Calculated properties

| crystal | space group | case | functional | remark | result |
|---|---|---|---|---|---|
| orthorhombic CsLaSi4 | C2221 | - | RPBE+D3+SOC | doubtful: it includes the strain energy of another functional's geometry | energy of formation -0.08 eV per atom |
| monoclinic CaO5SiSn | C2/c | - | HSE03 | - | calculated band gap 4.96 eV |
| trigonal AgCoCu | P3m1 | - | DFT-PBE | not the ground state | density of states within about 0.4 eV of the Fermi level 0.773 states/eV per atom; spin polarisation near the Fermi level -61.58 %; largest spin moment on one atom 1.663 μB |
| PdAg3 | Pnnm | (100) surface, 10.0 Å film | PET-MAD-S 1.6 (machine-learned potential) | - | surface energy 1.10 J/m² |
| Cs3AgCl4 | Pm-3m | - | MACE-MPA-0 (machine-learned potential) | - | shear modulus (Hill average) 4.78 GPa; Young's modulus (Hill average) 12.63 GPa; highest zone-centre vibration of the computed cell 130.3 cm⁻¹; Poisson's ratio (Hill average) 0.322; longitudinal speed of sound in a polycrystal 2.298 km/s; transverse speed of sound in a polycrystal 1.176 km/s |
| monoclinic Cr2Se2Te4V | C2/m | sheet, 1 layer | rVV10 | - | energy of formation -0.16 eV per atom |
| orthorhombic nickel monoboride | Cmcm | (001) surface, 10.4 Å film | DFT-PBE | - | mean distance to the nearest neighbour 1.939 Å; distance between the film's outermost nuclei 8.826 Å; shortest distance between two atoms 1.779 Å |
| trigonal N3Sc2Y | P-3m1 | - | DFT-PBE | - | density of states within about 0.4 eV of the Fermi level 0.038 states/eV per atom |
| rhombohedral PbTe3Zr | R3m | neutral Te vacancy (VTe) (site 3 of 3), 35-atom cell | rev-vdW-DF2 | - | mean outward shift of the defect site's first shell of neighbours -0.252 Å; largest shift of a host atom 0.294 Å |
| trigonal Cd3MgO6Zn2 | P31m | - | DFT (LDA) | - | calculated smallest direct gap 0.291 eV |
| Zn3STe2 | Cm | (010) surface, 12.6 Å film | HSE06@PBE | - | calculated smallest direct gap 2.213 eV |
| monoclinic PtSe2Te2Ti | Pm | substitutional S on the Se site (SSe) (next to 1 Pt and 2 Ti), 1 in 8 | optB86b-vdW | - | density of states within about 0.4 eV of the Fermi level 0.340 states/eV per atom |